Crystal  Space group  Theory  Remark  ΔE_f [eV/atom]
Sc3Zn5  Cmmm  DFT-LDA  doubtful: it includes the strain energy of another functional's geometry  -0.3
Sn2H4O2SSe  Pc  r2SCAN meta-GGA  doubtful: it includes the strain energy of another functional's geometry  -0.3